When cleavage of Si-O in Si(OH)3-OB(OH)2 (cluster model for borosilicate glass) by 2 × HF, in water (extra explicit H2O: 3, etchant: 1 mol/L, preassociated, mechanism: associative, path: alternative to lowest found) is calculated with LC-ωPBE-D3(BJ)/SMD//B3LYP-D4 (remark: this method missed its lab check), the Gibbs free energy of activation ΔG‡ at 25 °C for the greatest climb from the reactants or any previously reached minimum is 61.8 kJ mol⁻¹.
We ran ωB97M-V/SMD//B3LYP-D4 on the aqueous cleavage of the Si-O bond of Si(OH)2F-OH by two HF (3 further explicit waters, etchant at 1 mol/L, its parts already together, associative path) (remark: this method missed its lab check) and found that its Gibbs free energy of activation ΔG‡ at 25 °C for the greatest climb from the reactants or any previously reached minimum is 44.7 kJ mol⁻¹ and its base-10 logarithm of the per-bond Eyring rate in s⁻¹ at 25 °C and a pre-associated etchant concentration of 1 mol L⁻¹ is 5.0.
We ran r²SCAN-D4/SMD//B3LYP-D4 on aqueous HF2⁻ cleaving the Si-O bond of Si(C(CH3)3)(OH)2-OSiH3 (low-k film or silane monolayer, cluster model) (3 added explicit waters, c(etchant) = 1 mol/L, along the associative path) (remark: this method missed its lab check) and found that its Gibbs free energy of activation ΔG‡ at 25 °C for the greatest climb from the reactants or any previously reached minimum is 66.1 kJ mol⁻¹ and its decadic logarithm of the Eyring–Polanyi rate per bond in s⁻¹ at 25 °C with etchant at 1 mol dm⁻³ is 1.2.
When rupture of the Si-O bond between Si(OH)3 and OAl(OH)3 in the monoanionic Al silicate cluster by H3PO4 in water (with 3 extra explicit water molecules and 1 M etchant, via an associative route other than the lowest route identified) is calculated with r²SCAN-D4/SMD//B3LYP-D4 (remark: this method missed its lab check; the metal has fewer neighbors than in many solids, so may react far more easily than its film; the metal may hold too few waters; forms with a further bridge, which can be much lower, were left out), the Gibbs free energy of activation ΔG‡ at 25 °C for the greatest climb from the reactants or any previously reached minimum is 78.6 kJ mol⁻¹.
We ran ωB97M-V/SMD//B3LYP-D4 on Hf–O bond cleavage of the Hf(OH)3–OZr(OH)3 cluster (a doped/mixed HfO2 model) by HF plus H3O⁺ in water (3 further explicit waters, etchant at 1 mol/L, its parts already together, a second alternative to the lowest path found, a path on which the metal first binds the new group) (remark: this method missed its lab check; the metal has fewer neighbors than in many solids, so may react far more easily than its film; the metal may hold too few waters; ωB97M-V's barriers on metals are below measured ones; forms with a further bridge, which can be much lower, were left out) and found that its Gibbs free energy of activation ΔG‡ at 25 °C for the greatest climb from the reactants or any previously reached minimum is 60.2 kJ mol⁻¹.
We ran PBE0-D3(BJ)/SMD//B3LYP-D4 on the breaking of the Ge-O bond in a cluster model of SiGe, Ge(SiH3)3-OH, on reaction with HCl in the aqueous phase (reactants plus 3 explicit H2O, preformed etchant complex conc. 1 M, associative mechanism) (remark: this method missed its lab check) and found that its Gibbs free energy of activation ΔG‡ at 25 °C for the greatest climb from the reactants or any previously reached minimum is 29.1 kJ mol⁻¹ and its base-10 logarithm of the per-bond Eyring rate in s⁻¹ at 25 °C and a pre-associated etchant concentration of 1 mol L⁻¹ is 7.7.
We ran PBE0-D3(BJ)/SMD//B3LYP-D4 on the aqueous cleavage of the In-P bond of In(OH)2(H2O)-PH2 (a cluster model of InP) by acid hydrolysis with H3O⁺ (2 further explicit waters, etchant at 1 mol/L, hydrolysis) (remark: this method missed its lab check; the metal has fewer neighbors than in many solids, so may react far more easily than its film; the metal may hold too few waters; ωB97M-V's barriers on metals are below measured ones) and found that its Gibbs free energy of activation ΔG‡ at 25 °C for the greatest climb from the reactants or any previously reached minimum is 72.1 kJ mol⁻¹ and its decadic logarithm of the Eyring–Polanyi rate per bond in s⁻¹ at 25 °C with etchant at 1 mol dm⁻³ is 0.2.
We ran LC-ωPBE-D3(BJ)/SMD//B3LYP-D4 on aqueous-phase Ge-O bond scission by HF in the SiGe oxide model cluster Ge(OH)3-OSiH3 (6 added explicit waters, c(etchant) = 1 mol/L, along the associative path) (remark: this method missed its lab check) and found that its Gibbs free energy of activation ΔG‡ at 25 °C for the greatest climb from the reactants or any previously reached minimum is 41.4 kJ mol⁻¹ and its decadic logarithm of the Eyring–Polanyi rate per bond in s⁻¹ at 25 °C with etchant at 1 mol dm⁻³ is 5.5.
We ran ωB97M-V/SMD//B3LYP-D4 on the reaction of H3O⁺(aq) with the SiGe model cluster Ge(SiH3)2(OH)-SiH3 that hydrolyzes the Ge–Si bond (3 additional explicit solvent waters, etchant standard state 1 mol/L, alternative (non-minimum) pathway, dissociative) (remark: this method missed its lab check; rough, as a constrained structure stands in for a saddle; probably too high, as the hydronium must stay beside the bond; ωB97M-V's barriers for Ge and SiGe are far above those from measured etch rates) and found that its Gibbs free energy of activation ΔG‡ at 25 °C for the greatest climb from the reactants or any previously reached minimum is 195.3 kJ mol⁻¹.
We ran r²SCAN-D4/SMD//B3LYP-D4 on acetic acid-induced Ga–As scission in Ga(OH)2(H2O)-AsH2 (a cluster mimicking GaAs) in aqueous medium (3 extra explicit H2O, [etchant] = 1 M, incoming ligand coordinates to the metal first) (remark: this method missed its lab check; the metal has fewer neighbors than in many solids, so may react far more easily than its film; the metal may hold too few waters; ωB97M-V's barriers on metals are below measured ones) and found that its Gibbs free energy of activation ΔG‡ at 25 °C for the greatest climb from the reactants or any previously reached minimum is 64.8 kJ mol⁻¹ and its decadic logarithm of the Eyring–Polanyi rate per bond in s⁻¹ at 25 °C with etchant at 1 mol dm⁻³ is 1.4.
We ran PBE0-D3(BJ)/SMD//B3LYP-D4 on Ge–Ge bond cleavage in Ge(GeH3)2(OH)-GeH3 (Ge cluster model) by H2O, assisted by H3PO4, in aqueous solution (adduct-free direct pathway, 1 M etchant, 3 added explicit waters) (remark: this method missed its lab check; ωB97M-V's barriers for Ge and SiGe are far above those from measured etch rates) and found that its Gibbs free energy of activation ΔG‡ at 25 °C for the greatest climb from the reactants or any previously reached minimum is 141.3 kJ mol⁻¹ and its decadic logarithm of the Eyring–Polanyi rate per bond in s⁻¹ at 25 °C with etchant at 1 mol dm⁻³ is -12.0.
When OH⁻-mediated Ge–Si bond scission in the SiGe model cluster GeH2(SiH3)-SiH3 in water (1 extra explicit H2O, etchant concentration 1 mol/L, direct, adduct-free) is calculated with ωB97M-V/SMD//B3LYP-D4 (remark: this method missed its lab check; with so few waters the barrier may be far off; ωB97M-V's barriers for Ge and SiGe are far above those from measured etch rates), the Gibbs free energy of activation ΔG‡ at 25 °C for the greatest climb from the reactants or any previously reached minimum is 96.7 kJ mol⁻¹, the decadic logarithm of the Eyring–Polanyi rate per bond in s⁻¹ at 25 °C with etchant at 1 mol dm⁻³ is -4.2 and the log10 k_Eyring (second order, per bond, k in L mol⁻¹ s⁻¹, dilute limit, 25 °C) is -4.2.
When the cleavage of the Si–Si bond in the Si cluster model SiH(SiH3)2-SiH3 by aqueous F⁻ (2 added explicit waters, c(etchant) = 1 mol/L, along the associative path) is calculated with ωB97M-V/C-PCM//B3LYP-D4 (remark: this method missed its lab check), the Gibbs free energy of activation ΔG‡ at 25 °C for the greatest climb from the reactants or any previously reached minimum is 91.5 kJ mol⁻¹ and the decadic logarithm of the Eyring–Polanyi rate per bond in s⁻¹ at 25 °C with etchant at 1 mol dm⁻³ is -3.2.
We ran ωB97M-V/C-PCM//B3LYP-D4 on neutral Ge–Si bond hydrolysis in GeH2(SiH3)–SiH3 (SiGe cluster model) in water (pure water, 4 explicit water molecules added, direct reaction, no adduct formed) (remark: this method missed its lab check; a structure keeps a stray imaginary mode; ωB97M-V's barriers for Ge and SiGe are far above those from measured etch rates) and found that its Gibbs free energy of activation ΔG‡ at 25 °C for the greatest climb from the reactants or any previously reached minimum is 216.4 kJ mol⁻¹ and its log10 of the Eyring rate constant per bond (s⁻¹) in pure water at 25 °C is -25.1.
We ran r²SCAN-D4/SMD//B3LYP-D4 on NH2O⁻-induced rupture of the Ge–H bond of GeH3-H in aqueous media (1 M etchant, 3 more waters treated explicitly, direct channel with no intermediate adduct, distinct from the lowest-lying path found) (remark: this method missed its lab check; ωB97M-V's barriers for Ge and SiGe are far above those from measured etch rates) and found that its Gibbs free energy of activation ΔG‡ at 25 °C for the greatest climb from the reactants or any previously reached minimum is 119.8 kJ mol⁻¹.
We ran LC-ωPBE-D3(BJ)/SMD//B3LYP-D4 on Ge-H bond oxidation by CH3CO3H with HF in aqueous solution, Ge(SiH3)3-H cluster model of SiGe (one-step oxidation mechanism, with 3 additional explicit waters, etchant as a preformed complex at 1 M) (remark: this method missed its lab check; B3LYP-D4 and ωB97M-V disagree, so the saddle may be misplaced; ωB97M-V's barriers for Ge and SiGe are far above those from measured etch rates) and found that its Gibbs free energy of activation ΔG‡ at 25 °C for the greatest climb from the reactants or any previously reached minimum is 145.3 kJ mol⁻¹ and its base-10 logarithm of the per-bond Eyring rate in s⁻¹ at 25 °C and a pre-associated etchant concentration of 1 mol L⁻¹ is -12.7.